First-principles data

formula; symmetry; method; cell volume per atom [Å^3/atom]
MgCdSSe; P3m1; PBEsol; 25.4